Simulation summary

compound  symmetry  system  functional  nearest-neighbor W-S distance (charge state +3) [Å]  nearest-neighbor W-S distance (charge state +2) [Å]  nearest-neighbor W-Zn distance (charge state +1) [Å]  nearest-neighbor W-S distance (charge state 0) [Å]  nearest-neighbor W-S distance (charge state -1) [Å]
Zn4SeS3  P-43m  interstitial W, an ordered alloy  r2SCAN  2.60  2.64  2.60  2.38  2.44